According to r2SCAN, Li at the Cu(111)/TiN(111) coincidence interface with N-terminated TiN (solute on an Cu site, 0.8 Å from the interface, 0.66 nm²/solute, 4:3 matched surface cells, rotated 30°, TiN strained by -2.4%/-2.4%) (remark: not checked against measurements; an idealized interface, with no sites tried inside the TiN) has a segregation energy from a substitutional site in bulk Cu (negative if bound) of -1.12 eV.
At the r2SCAN level, In at the coincidence boundary between Cu (111) and hexagonal wurtzite AlN (0001) terminated by Al (solute on an Cu site, 3.2 Å from the interface, 0.72 nm²/solute, 13:9 matched surface cells, rotated 13.9°, AlN strained by -2.2%/-2.2%) (remark: not checked against measurements; an idealized interface, with no sites tried inside the AlN) shows a segregation energy from a substitutional site in bulk Cu (negative if bound) of -0.12 eV.
At the r2SCAN level, grain-boundary P in fcc Cu, S11 (332)[1$\bar{1}$0] symmetric tilt boundary (most open Cu substitutional site, solute coverage 1/1.20 nm⁻²) (remark: this method missed its lab check) shows a segregation energy from a substitutional site in bulk Cu (negative if bound) of -0.16 eV.
At the r2SCAN level, Te impurity at the coincidence interface of (111)-oriented Cu and (0001)-oriented Ru (solute on the most open Cu site, 0.72 nm² per solute atom, 13:12 surface-cell match, 16.1° rotation, Ru strain -2.7% and -2.7%) (remark: not checked against measurements; an idealized interface, with no sites tried inside the Ru) shows a segregation energy from a substitutional site in bulk Cu (negative if bound) of -0.43 eV.
At the PBEsol level, V at the Cu(111)/3C-SiC(111) coincidence interface with Si-terminated SiC (interfacial solute density of one atom per 0.72 nm², 13:9 surface cells in coincidence at 13.9°, SiC side strained by -1.4% and -1.4%) (remark: not checked against measurements; an idealized interface, with no sites tried inside the SiC) shows a segregation energy from a substitutional site in bulk Cu (negative if bound) (most stable site) of -0.91 eV.
At the r2SCAN+rVV10 level, W impurity at the coincidence-matched Cu(111)/bilayer-graphene heterointerface (solute on the most compressed Cu site, 0.66 nm² per solute atom, 12:13 surface-cell match, 16.1° rotation, graphene strain -1.5% and -1.5%) (remark: not checked against measurements; an idealized interface, with no sites tried inside the graphene) shows a segregation energy from a substitutional site in bulk Cu (negative if bound) of 0.03 eV.
According to PBEsol, Ga at the Cu/TaN coincidence phase boundary, (111) plane of Cu against the N-terminated (0001) plane of WC-type TaN (interfacial solute density of one atom per 0.66 nm², 4:3 surface cells in coincidence at 30°, TaN side strained by -0.6% and -0.6%) (remark: not checked against measurements; an idealized interface, with no sites tried inside the TaN) has a segregation energy from a substitutional site in bulk Cu (negative if bound) (most stable site) of -0.05 eV.
According to r2SCAN, Mg at the coincidence interface of Cu(111) with W(110) (substituting on the most compressed Cu site, one solute atom per 1.11 nm², matched at 10:8 surface cells, rotated by 5.3°, W strained by -0.3% and -2.3%) (remark: not checked against measurements; an idealized interface, with no sites tried inside the W) has a segregation energy from a substitutional site in bulk Cu (negative if bound) of 0.01 eV.